Simulation summary

[GW (G₀W₀@r2SCAN)] Ca4Cd2SbAsBi2 (space group Cm): calculated smallest direct gap = 0.984 eV
[GGA-PBEsol] chalcopyrite LiInS2 (space group I-42d): lowest optical phonon frequency at Γ (imaginary shown as negative) = 82.65 cm⁻¹, mean high-frequency relative permittivity = 5.133, static refractive index n(0) averaged over directions = 2.266, ne − no = 0.069; vs experiment: LiInS2 (Pna21): refractive index = 2.1508 (single crystal, at 1400 nm, middle principal value, as-grown)
[PET-OMat-S (machine-learned potential)] Nb2WSi6 (space group C222): compression modulus = 187 GPa
[AM05] Hf3MoW2N6 (space group R32) (remark: doubtful: it includes the strain energy of another functional's geometry): mixing energy relative to HfWN2 and HfMoN2 in the P-6m2 structure = -2.847 meV atom⁻¹
[GGA-PBEsol] MgZnCd2Te4 (space group #8), -1.5% isotropic strain within the (010) plane (remark: doubtful): static dielectric constant = 10.5
[SOGGA] PbNb2O6 (space group C2/m): lowest optical phonon frequency at Γ (imaginary shown as negative) = 55.97 cm⁻¹
[HSE06] SrPdCd4 (space group P-6m2), on the lattice of SrPdAg4: electronic density of states near the Fermi level (within about 0.2 eV) = 0.433 states/eV per atom
[vdW-DF-C09] Hf2ZrTiN4 (space group Cmmm) (remark: doubtful: it includes the strain energy of another functional's geometry): ΔHf = -2.24 eV per atom
[PET-OMAD-S (machine-learned potential)] V10InGa (space group C2/m), +2% biaxial strain in the (100) plane: V/N = 13.9 A^3/atom
[PET-OMAD-S (machine-learned potential)] VWCN (space group #31): compression modulus = 337 GPa
[LDA] VCrB (space group #46) (remark: doubtful: the cell and its end members may not have kept one structure): mixing energy relative to Cr2B and V2B in the I4/mcm structure = -11.12 meV atom⁻¹
[PET-OMAD-S (machine-learned potential)] In3AlP4 (space group #121), -2.4% isotropic strain within the (100) plane: V/N = 23.5 A^3/atom
[r²SCAN] BaSrIrNiO6 (space group #216): magnetic moment = 0.50 μB per atom
[GGA-PBEsol] WMo2Ni (space group I4/mmm): electronic density of states near the Fermi level (within about 0.2 eV) = 0.897 states/eV per atom, avg. Fermi velocity vF = 4.013 10⁵ m/s, GH = 57.45 GPa, VRH Young's modulus = 160.8 GPa, stiffness matrix element C11 = 291.3 GPa, stiffness matrix element C12 = 240.8 GPa
[MACE-MPA-0+D3(BJ) (machine-learned potential)] Hf3S4Se2 (space group #157): compression modulus = 39 GPa
[r²SCAN] LiIrBi2O6 (space group #146) (remark: without LO-TO splitting): ω_max(Γ) = 627 cm⁻¹